Computed values

Q: What does r²SCAN+rVV10 give for potassium gallium arsenide (K3Ga3As4) [Pnna]?
A: The electron band mass is 0.15 m₀.

Q: What does r2SCAN give for ordered Sc3AsSe1.5S0.5 [C2/m]?
A: The volume-specific absorption cross-section σ_abs/V of a small sphere in H₂O (400–700 nm) is 16 μm²/μm³ and the volume-specific absorption cross-section σ_abs/V of a small sphere in H₂O (700–1350 nm) is 19 μm²/μm³.